Computed values

MeCHO adsorbed on hydroxylated monoclinic ZrO2(-111), with 4.5 bridging OH per nm², 0.75 intact molecules per nm²; rev-vdW-DF2//r²SCAN+rVV10 (remark: not checked against measurements; a bond of the surface opens); adsorption energy (negative if bound): -1.16 eV
β-phase Si3N4(0001) with 6.0 NH2 and 6.0 NH per square nanometre and SiH3 adsorbed on it, 0.67 intact molecules per nm²; r²SCAN+rVV10 (remark: not checked against measurements); adsorption energy (negative if bound): -0.24 eV
NH2 adsorbate on a fluorinated m-HfO2(-111) slab, 18.3 F atoms/nm², 0.76 intact molecules per nm²; r²SCAN+rVV10 (remark: not checked against measurements; the surface is metastable, as it has a lower form; a bond of the surface opens); adsorption energy (negative if bound): -1.18 eV
HI surface species on an Al3Ta(110) slab with aluminum termination; optB88-vdW//rev-vdW-DF2 (remark: the same calculation in rev-vdW-DF2 missed its lab check; some starts fell apart, so it may be short-lived); adsorption energy (negative if bound): -0.36 eV